First-principles data

Calculations on Cs<sub>2</sub>CuO<sub>3</sub> in P-1, triclinic with r2SCAN+rVV10 yield an E<sub>form</sub> of -0.9 eV atom⁻¹.
With PBE, we obtain for lithium hexafluoroarsenate (LiAsF<sub>6</sub>) in R-3, rhombohedral an E<sub>form</sub> of -2.4 eV atom⁻¹.
With PBE, we obtain for lead hafnate (PbHfO<sub>3</sub>) in Imma, orthorhombic an E<sub>form</sub> of -2.5 eV atom⁻¹.
With r2SCANh, we obtain for Ra<sub>2</sub>AcBiO<sub>6</sub> in R3, rhombohedral an E<sub>form</sub> of -2.4 eV atom⁻¹.
Calculations on Be5Ge3Si2N10 in P1 with PBE yield an E<sub>form</sub> of -0.8 eV atom⁻¹.
Calculations on Mg<sub>3</sub>TeS<sub>2</sub> in Imm2, orthorhombic with r2SCAN+rVV10 yield an E<sub>form</sub> of -1.4 eV atom⁻¹.
Calculations on KLaMn2O6 in P4/mmm with r2SCAN yield an E<sub>form</sub> of -2.5 eV atom⁻¹.
Calculations on defect stannite cadmium indium telluride with HSEsol yield an E<sub>form</sub> of -0.5 eV atom⁻¹.